{"compound": "SrMgGe (strontium magnesium germanide)", "space_group": "Pnma", "system": "(001) slab, thickness t = 4.2 Å", "method": "PBEsol", "ionization energy [eV]": 2.40}
{"compound": "Rb2CuTaSe4 (rubidium copper tantalum selenide)", "space_group": "Fddd", "system": "(010) slab, thickness t = 6.9 Å", "method": "HISS", "ionization energy [eV]": 5.21}
{"compound": "YSc4N5 (yttrium scandium nitride)", "space_group": "I4/m", "system": "(100) slab, thickness t = 3.6 Å", "method": "LDA", "ionization energy [eV]": 3.88}
{"compound": "HgZn2S2Se(11-20) slab", "space_group": "R3m", "system": "thickness t = 9.8 Å", "method": "r²SCAN", "ionization energy [eV]": 5.70}
{"compound": "SrAgTeF(100) slab", "space_group": "P4/nmm", "system": "thickness t = 8.6 Å", "method": "HISS", "ionization energy [eV]": 3.87}
{"compound": "LaTaO4 (lanthanum tantalum oxide)", "space_group": "Cmc21", "system": "(110) slab, thickness t = 3.8 Å", "method": "r²SCAN", "ionization energy [eV]": 6.18}
{"compound": "Li4SrBi2", "space_group": "R-3m", "system": "(11-20) surface, 4.8 Å film", "method": "r2SCAN+rVV10", "ionization energy [eV]": 3.50}
{"compound": "BaCuSb (barium copper antimonide)", "space_group": "P63/mmc", "system": "(11-20) slab, thickness t = 6.8 Å", "method": "r2SCAN+D3(BJ)", "ionization energy [eV]": 3.55}
{"compound": "CdHg4Se3Te2", "space_group": "Imm2", "system": "(100) surface, 6.7 Å film", "method": "HSEsol", "ionization energy [eV]": 5.55}
{"compound": "Cs3F2Cl", "space_group": "P-3m1", "system": "(10-10) surface, 7.6 Å film", "method": "r²SCAN", "ionization energy [eV]": 5.70}
{"compound": "Ba2MgS2I2", "space_group": "I4/mmm", "system": "(100) surface, 9.9 Å film", "method": "vdW-DF3-opt1", "ionization energy [eV]": 5.22}
{"compound": "InGaAs2 (indium gallium arsenide)", "system": "thin (110)-oriented layer, ~8 Å thick, outermost As replaced by P", "method": "PBEsol", "ionization energy [eV]": 5.18}